compound; symmetry; system; functional; remark; transition level above valence band (0/-1) [eV]; transition level below conduction band (0/-1) [eV]; experiment
zinc-blende ZnS; F-43m; Cu on Zn's site; DFT-HSE06; "less sure for a partly filled d or f shell; the host's gap may be too narrow; this method missed its lab check"; 1.08; 2.30; ZnS (zinc blende, F-43m): defect level above the valence band 1.2 eV (for Cu, acceptor)